DFT results

compound  symmetry  case  theory  net moment change per monovacancy (ΔM_vac) [Bohr magnetons]
Ni4Mn3ScTi8O24  R3  neutral V_O defect  r2SCAN  0.00
AlTi2VO6  R3  neutral Vac_O defect  r2SCAN  0.00
tetragonal SrMoO4  -  neutral V_O defect  r2SCAN  0.00
Rh3CuGa2  P-3m1  neutral Ga vacancy  r2SCAN  0.00